InNbTi2 (space group P4/mmm, tetragonal) by r²SCAN+SOC → volume 18.3 Å³/atom